Calculated properties

DFT-PBEsol gives Ba2AlTaO6 (barium aluminum tantalate) (space group P4/mmm, no. 123) ((001) in-plane biaxial strain of -2%) a computed Eg of 0.8 eV.
DFT-PBEsol predicts that Cu5Ag3O4 (space group Cm, no. 8) has a computed Eg of 0.3 eV.